Simulation summary

Within PBEsol, ScAgSiSn (Pmmm, #47) is found to have an energy of formation of -0.35 eV/atom.